{"formula": "cubic gallium antimonide", "sg": "F-43m", "case": "Te on Sb's site at the intrinsic stacking fault on (111), charge state +1", "xc": "DFT-r2SCAN", "remark": "not checked against measurements", "dopant segregation energy at the site closest to the fault plane, taken from the side of the polar fault with the lower dopant energy, negative values meaning segregation is favored [eV]": -0.026}
{"formula": "otherwise H-terminated Ge(110)", "case": "reaction SiH3* + H* → SiH2* + H2(g) (elimination from an adsorbed fragment; the group's H leaves with the other site's H) at two bonded surface atoms (Ge-SiH3 and Ge-H), 1.36 nm² simulation cell", "xc": "r2SCAN+rVV10", "remark": "not checked against measurements; other bonds change too", "reaction energy ΔE_r to the isolated products [eV]": 1.64, "reaction energy with products still adsorbed [eV]": 1.59, "E_des of the gaseous product [eV]": 0.05}